Simulation summary

compound	system	theory	remark	E$_{seg}$^FS (interstitial site in bulk Ru → most stable site on either fracture surface, negative = bound) [eV]
hcp Ru (20-21)[1-210] symmetric tilt grain boundary containing N	solute coverage of one atom per 0.72 nm²	r2SCAN meta-GGA	not checked against measurements; the host has moments that may be an artifact	-2.91